{"compound": "cyclo-CH2CH2CH2CHCH adsorption structure on IrAl(110) with Al/Ir surface termination", "method": "rev-vdW-DF2", "change in zero-point vibrational energy (ZPVE) upon adsorption [eV]": 0.02, "net Bader charge of the adsorbate [e]": -0.19, "adsorption-induced work function shift Δφ for a surface area of 1.02 nm² per adsorbate [eV]": -0.84, "highest harmonic vibrational frequency of the adsorbate [cm-1]": 3005}
{"compound": "N2 adsorbed on the Al/Ni-terminated NiAl(110) surface", "method": "rev-vdW-DF2", "change in zero-point vibrational energy (ZPVE) upon adsorption [eV]": 0.05, "net Bader charge of the adsorbate [e]": -0.23, "adsorption-induced work function shift Δφ for a surface area of 0.94 nm² per adsorbate [eV]": 0.01, "highest harmonic vibrational frequency of the adsorbate [cm-1]": 2159}
{"compound": "H2O adsorbate on W(110)", "method": "rev-vdW-DF2", "change in zero-point vibrational energy (ZPVE) upon adsorption [eV]": 0.07, "net Bader charge of the adsorbate [e]": -0.01, "adsorption-induced work function shift Δφ for a surface area of 1.14 nm² per adsorbate [eV]": -0.51, "highest harmonic vibrational frequency of the adsorbate [cm-1]": 3601}
{"compound": "Ni(tmeda)Cl2 adsorbed on Ni(111)", "system": "tmeda: tetramethylethylenediamine", "method": "rev-vdW-DF2", "remark": "some starts fell apart, so it may be short-lived", "change in zero-point vibrational energy (ZPVE) upon adsorption [eV]": -0.04, "net Bader charge of the adsorbate [e]": -0.22, "adsorption-induced work function shift Δφ for a surface area of 1.32 nm² per adsorbate [eV]": -1.85, "highest harmonic vibrational frequency of the adsorbate [cm-1]": 3054}
{"compound": "cyclo-CH2CH2CH2CH2CH2 adsorption structure on TiN(100) with N/Ti surface termination", "method": "rev-vdW-DF2", "change in zero-point vibrational energy (ZPVE) upon adsorption [eV]": -0.01, "net Bader charge of the adsorbate [e]": -0.05, "adsorption-induced work function shift Δφ for a surface area of 1.07 nm² per adsorbate [eV]": -0.30, "highest harmonic vibrational frequency of the adsorbate [cm-1]": 2996}
{"compound": "HCHO/TaSi2(10-12) (Si-terminated)", "method": "rev-vdW-DF2", "remark": "the surface itself rearranges", "change in zero-point vibrational energy (ZPVE) upon adsorption [eV]": 0.11, "net Bader charge of the adsorbate [e]": -1.22, "adsorption-induced work function shift Δφ for a surface area of 1.53 nm² per adsorbate [eV]": -0.26, "highest harmonic vibrational frequency of the adsorbate [cm-1]": 2982}
{"compound": "Al(hfac)(CH3)2 adsorbed on Al-terminated θ-CuAl2(001)", "system": "hfac: hexafluoroacetylacetonate", "method": "rev-vdW-DF2", "change in zero-point vibrational energy (ZPVE) upon adsorption [eV]": -0.03, "net Bader charge of the adsorbate [e]": -1.85, "adsorption-induced work function shift Δφ for a surface area of 1.83 nm² per adsorbate [eV]": 0.34, "highest harmonic vibrational frequency of the adsorbate [cm-1]": 3086}
{"compound": "Hacac/Ir(211)", "system": "Hacac: acetylacetone (enol)", "method": "rev-vdW-DF2", "change in zero-point vibrational energy (ZPVE) upon adsorption [eV]": 0.02, "net Bader charge of the adsorbate [e]": -0.22, "adsorption-induced work function shift Δφ for a surface area of 1.09 nm² per adsorbate [eV]": -0.67, "highest harmonic vibrational frequency of the adsorbate [cm-1]": 3119}